| Formula | Symmetry | Theory | Remark | E_mix (ref. MgCu4P2 and HgCu4P2, both R-3m) [meV/atom] |
|---|---|---|---|---|
| Cu8HgMgP4 | C2/m, No. 12 | PET-OMAD-S (machine-learned potential) | doubtful: the cell and its end members may not have kept one structure | 24.33 |